Calculated properties

At the SevenNet-l3i5 (machine-learned potential) level, tetragonal NbMo5Ir2 [P-4m2] shows a bulk modulus of 257 GPa.
According to r²SCAN, FeB-type HfSi [Pnma] has a bulk modulus of 163 GPa.
At the PET-OMAD-S (machine-learned potential) level, rhombohedral Mg7Se5Te2 [R3m] shows a bulk modulus of 42 GPa.
At the LDA level, monoclinic Ag2AuSb4 [C2/m] shows a bulk modulus of 87 GPa.